Calculated properties

| Compound | Symmetry | Case | Theory | Remark | Result |
|---|---|---|---|---|---|
| electron-impact dissociative attachment of CFI₃ gas forming CI₃ and F⁻ | - | - | CCSD(T)//ωB97X-D3(BJ) | not checked against measurements | thermochemical threshold at 0 K 0.81 eV |
| gas-phase reaction MoCpMe(CO)3 + SiH4 → MoCpH(CO)3 + SiH3Me | - | - | ωB97M(2)//PBE0-D3(BJ) | not checked against measurements | enthalpy change of the reaction at 298 K -72.7 kJ mol⁻¹ |
| gas-phase reaction Sc(SiMe3)3 → Sc(SiMe3)2 + SiMe3 | - | - | PBE0-D3(BJ) | not checked against measurements | bond-breaking enthalpy at 298 K 205.8 kJ mol⁻¹; reaction entropy ΔSr (298 K, 1 bar) 185 J/(mol K) |
| iridium | Fm-3m | one phosphorus atom captured by a single vacancy, P in 12-fold Ir coordination | r2SCAN | - | ħω_min of the three P normal modes (frozen host) 17 meV; energy quantum of the second-highest of the three localised phosphorus vibrations with the host held fixed 17 meV; highest vibrational mode energy ħω of P (host atoms fixed) 24 meV |
| gas-phase ligand exchange Cu(P(CH3)3)(acac) + AlH3 → CuH(P(CH3)3) + AlH2(acac) | - | acac: acetylacetonate | ωB97X-D3(BJ) | - | entropy change at 298 K and 1 bar from the separated reactants to the singlet activated complex of step 2 of 2 -175.2 J/(mol K); change in zero-point energy from the free reactants to the transition state of step 2 of 2 on the singlet surface 12.4 kJ mol⁻¹ |
| gaseous ReI5⁻ | - | quartet, anion of: rhenium pentaiodide | ωB97X-D3(BJ) | - | zero-point energy 0.088 eV; min. harmonic vib. freq. 25 1/cm; highest harmonic vibrational frequency 226 1/cm |
| quartz (silicon(IV) oxide) | P3₂21 | interstitial Cu, total magnetic moment 1 μB for q = 0 and 0 μB for q = -1, metastable configuration at q = -1 | HISS | one charge is never the lowest (negative U); such values missed their lab check | full width at half maximum of the emission band at 0 K for hole capture at charge -1 0.65 eV |
| reaction Ni(iPr-dad)2(g) + 3 SiH2I2(g) → NiSi2(s) + 2 CH3CN(g) + SiI2(g) + 5 C2H2(g) + 2 HCN(g) + 8 H2(g) + 4 HI(g) | - | iPr-dad: 1,4-diisopropyl-1,4-diazabutadiene | rev-vdW-DF2 | this method missed its lab check, putting depositions too far uphill | electronic energy of reaction 22.48 eV; ΔrG at 200 °C, pi = 1 bar for every gas 7.37 eV; ΔrG at 300 °C, pi = 1 bar for every gas 4.75 eV; ΔrG at 400 °C, pi = 1 bar for every gas 2.11 eV |
| ruthenium monoaluminide | Pm-3m | Al vacancy at the antiphase boundary on (110), R = 1/2[1-11], after in-plane sliding away from the ideal structure | PBEsol on r2SCAN geometries | not checked against measurements; the reference site may not be converged | ΔE_seg (site adjacent to the fault plane, nearest position, negative = segregation favored) -0.997 eV |
| the reaction MoO2Br2(g) + H2O(g) → Mo(s) + 3/2 O2(g) + 2 HBr(g) | - | - | ωB97M(2) with measured sublimation enthalpies | the same calculation in ωB97M-V missed its lab check | ΔH(298 K) of reaction 7.38 eV |
| decomposition of surface-bound NH₃ to surface-bound NH₂ and H on Ru(0001) with 11.8 coadsorbed O atoms per nm² | - | A = 1.02 nm² | RPBE//rev-vdW-DF2 | - | Ea from the adsorbed reactant 2.03 eV; activation energy of the reverse reaction from the separately adsorbed products 0.49 eV; change in transition-state energy from the clean surface, with both energies relative to the gas 0.24 eV |
| Sc(OH)F(H₂O)–OSc(OH)₂(H₂O) + H₃O⁺(aq) (Sc–O acid hydrolysis, Sc₂O₃ cluster model) | - | 3 extra explicit H2O, [etchant] = 1 M, hydrolysis pathway | LC-ωPBE-D3(BJ)/SMD//B3LYP-D4 | this method missed its lab check; the change with temperature is unreliable; the metal has fewer neighbors than in many solids, so may react far more easily than its film; the metal may hold too few waters; ωB97M-V's barriers on metals are below measured ones; forms with a further bridge, which can be much lower, were left out | lg(k/s⁻¹) per bond from Eyring theory at 80 °C and c(etchant) = 1 mol/L 4.1; lg(k/s⁻¹) per bond from Eyring theory at 160 °C and c(etchant) = 1 mol/L 5.4 |